DFT results

With r²SCAN ΔSCF on r²SCAN+rVV10 geometries, we obtain for a Cl atom (bonded to Nb; Cl-Nb 2.37 Å) of intact adsorbed NbCl5 on bare (0001) surface of α-Al2O3 (coverage 0.73 per nm²) (remark: not checked against measurements; at best metastable, as a reacted form is lower) an initial-state part of the Cl 2p3/2 BE shift, referenced to Cl bonded to Nb in gaseous NbCl5, mean over 5 such atoms of -1.28 eV.